Within scalar-relativistic CCSD(T), an isolated system of one neutral iron atom and one neutral gallium atom (lowest electronic state found, relative to the separated-atom limit) (remark: not checked against measurements) is found to have an E_int at R = 2 Å of 0.013 eV and an E_int at R = 2.2 Å of -0.696 eV.